{"compound": "alpha-Al2O3", "system": "Zn_Al-Y_Al associate, charge +1, spin 1, about C1 symmetry, nucleus: Al with 6 O at 1.83 to 2.01 Å, 1.89 Å from the atom with the most spin", "method": "PBEsol on HSE06 geometries", "remark": "the isotropic part lacks core polarization", "isotropic ²⁷Al HFCC [MHz]": -9.16, "axial part b of the aluminum-27 hyperfine interaction (A∥ = A_iso + 2b) [MHz]": 0.38}
{"compound": "wurtzite AlN", "space_group": "P63mc, #186", "system": "Sc_Al-Hf_Al associate, charge 0, spin 1/2, about C1 symmetry, nucleus: Al with 4 N at 1.88 to 1.89 Å, 5.4 Å from the atom with the most spin", "method": "PBEsol on HSE06 geometries", "remark": "the isotropic part lacks core polarization", "isotropic ²⁷Al HFCC [MHz]": 23.8, "axial part b of the aluminum-27 hyperfine interaction (A∥ = A_iso + 2b) [MHz]": 0.78}